Computed values

GGA-PBE gives As$_7$Cr$_3$Sn (P$\bar{1}$) a magnetic moment of 0.00 μB/atom.
AM05 predicts that C$_4$Cr$_3$Nb$_3$ (P4mm) (at 2.5 GPa) has a magnetic moment of 0.53 μB/atom.
r2SCAN meta-GGA gives Co2AuIn2 (P3m1) a magnetic moment of 0.58 μB/atom.
r2SCAN meta-GGA gives ErS (Fm$\bar{3}$m) (remark: not the ground state) a magnetic moment of 1.21 μB/atom.
SCAN predicts that MnO$_6$Sr$_2$Ti (P4/mmm) (-0.8% biaxial strain in the (001) plane) (remark: not the ground state) has a magnetic moment of 0.30 μB/atom.
GGA-PBEsol predicts that CoNiRu$_2$ (P2/m) has a magnetic moment of 0.34 μB/atom.
GGA-PBEsol predicts that rutile-type F$_2$Mn has a magnetic moment of 0.00 μB/atom.
PBE+U predicts that Cd$_2$O$_6$SbV (Cmc2$_1$) has a magnetic moment of 0.00 μB/atom.
GGA-PBEsol predicts that CdCrSTe (P3m1) has a magnetic moment of 0.86 μB/atom.
vdW-DF predicts that AgCo$_2$Cu$_2$ (R$\bar{3}$m) (+2.25% shear strain between [0001] and [1-100]) has a magnetic moment of 0.63 μB/atom.
r2SCAN meta-GGA predicts that Fe2PtNi5 (P4/mmm) has a magnetic moment of 1.30 μB/atom.
rev-vdW-DF2 predicts that Mn2P2S3Se3 (R3) (+2% biaxial strain in the (0001) plane) has a magnetic moment of 0.00 μB/atom.
revPBE predicts that I$_3$NiRb (P6$_3$/mmc) has a magnetic moment of 0.40 μB/atom.
GGA-PBEsol predicts that L10 FeNi (-4.5% biaxial strain in the (001) plane) has a magnetic moment of 1.46 μB/atom. Experimentally, unstrained Fe0.5Ni0.5 (alloy, Fm-3m) has a saturation moment per atom of 1.56 μB (single crystal, 300 K, disordered, volume magnetization).
GGA-PBEsol gives CuF$_6$Sn (P$\bar{1}$) a magnetic moment of 0.12 μB/atom.
r2SCAN meta-GGA gives CrF$_7$MgRb (Cmcm) a magnetic moment of 0.20 μB/atom.